DFT results

amorphous InGaZnO4 quenched at 3 K/ps, O atom (bonded to 1 In and 2 Ga; 3.20 Å from the defect) at an O vacancy (charge +2; the missing O was bonded to 3 In; nearest metals In at 1.9 Å, In at 2.3 Å, In at 2.3 Å, Ga at 3.0 Å and Ga at 3.5 Å) by HSE06 on r2SCAN geometries (remark: such values missed their lab check; a learned potential made the glass) → quadrupole coupling C_Q of ¹⁷O 5.39 MHz